At the r2SCAN level, a film of AgZn on amorphous Al2O3 (remark: a learned potential made the glass) shows a separated-electrode WF of 4.195 eV and a work per unit area to separate the interface without relaxation of 0.863 J/m^2.

At the r2SCAN level, a film of crystalline Ti3Hf on amorphous Al2O3, with 7 interfacial O atoms per nm² (remark: a learned potential made the glass) shows a separated-electrode WF of 3.806 eV and a work per unit area to separate the interface without relaxation of 2.397 J/m^2.